| crystal | symmetry | case | method | remark | result |
|---|---|---|---|---|---|
| low-density a-InGaZnO4 (ρ = 5.53 g/cm³) | - | O atom (bonded to 3 Ga; 3.22 Å from the defect) at an O vacancy holding one H (charge -1; as H on metal; the missing O was bonded to 1 Ga and 2 Zn; nearest metals Zn at 1.8 Å, Zn at 2.5 Å, Ga at 2.7 Å, Zn at 3.4 Å and Ga at 3.8 Å) | HSE06 on r²SCAN geometries | such values missed their lab check; a learned potential made the glass; metals trap two of the electrons, and in HSE06 such forms are almost never as stable as charge +1 | ¹⁷O quadrupole coupling constant (C_Q) 5.36 MHz |
| bare W(110) surface | - | reaction Mo(CO)6 → Mo(CO)5* + CO* at a full inhibitor layer of ethanethiol (bound by EtSH → C2H5S* + ½ H2; 6.1 per nm²), simulation cell cross-section 1.48 nm² | r²SCAN+rVV10 | the inhibitors move aside, over an unknown barrier | Mo–C distance between the reacting atoms in the transition state 2.52 Å; C–W distance between the reacting atoms in the transition state 2.85 Å |
| [Al(C3H2O4)2(H2O)2]⁻ anion in water | - | octahedral, singlet, ligand bound by 4 carboxyl O; ligand, in any protonation state: malonate | ωB97M-V/SMD//B3LYP-D4 with no outer waters | - | smallest Wiberg bond index for carboxy O atoms bound to Al 0.42; maximum bond order (Wiberg) between Al and a coordinated carboxyl O 0.43; Al–OH₂ bond order (Wiberg) 0.32 |
| bare Ru(0001) | - | surface Ru atom (bonded to 9 Ru, and to 2 C and Ru of the adsorbate; 0.2 Å above the adsorbate-free surface's top heavy atom) beside reacted (benzene)(1,3-cyclohexadiene)ruthenium (split into C12H13Ru (on Ru) and H (on Ru)), coverage 0.99 per nm² | r²SCAN+rVV10 | other products may be lower | smallest bonded Ru–Ru distance 2.69 Å; longest Ru–Ru bond 2.77 Å; minimum substrate–adsorbate bond length d(Ru–C) 2.14 Å; longest surface–adsorbate Ru–C bond 2.20 Å; bond distance r(Ru–Ru) to the adsorbate 2.84 Å |
| wurtzite-structure AlN containing 8.33 at.% zinc and 8.33 at.% silicon relative to total cations | - | (0001) layer, +1% biaxial strain, one quasi-random Al40Zn4Si4N48 structure, lowest polarization-inversion path found with no constraint on the path, 48 formula units | HSE06 on r²SCAN+rVV10 geometries | not checked against measurements | ferroelectric switching energy barrier 82.4 meV per formula unit |
| tetragonal (P42/nmc) phase of ZrO2 doped with Ag on 6.25% of cation sites, with 4.69% of the O sites vacant for charge compensation | - | zero external stress, random alloy modelled by one Zr30Ag2O61 SQS | DFT (LDA) | the same calculation in r2SCAN+rVV10 missed its lab check; functionals disagree widely | εr^S (static, mean) 38.3; smallest principal static relative permittivity, strain-clamped 23.7; intermediate principal static dielectric constant at constant strain 38.4; largest principal static εr at constant strain 52.7 |
| GaAs:Cd (F-43m, [Cd] = 1.4×10²¹ cm⁻³, 6.25% of the Ga sublattice) | - | without spin-orbit coupling, periodic arrangement of neutral dopant atoms, undoped bulk r2SCAN cell dimensions | HSE06 on r²SCAN geometries | this method missed its lab check | theoretical bandgap shift of the undoped host with the same number of holes and a uniform compensating background -0.024 eV; absorption-edge upshift ΔE (undoped host + jellium, same hole concentration p) 0.633 eV; optical mass of the pristine host at the same hole density with compensating jellium 0.429 m_e; unscreened plasma energy of the undoped host at the same hole concentration with a jellium background 2.10 eV |
| beta-Si3N4 | P63/m, hexagonal | substitutional carbon impurity at the silicon site, q = +1, point group Cs | RPBE at r²SCAN's lattice | - | ⟨d(C–N)⟩ over 3 N neighbors of the defect C 1.402 Å |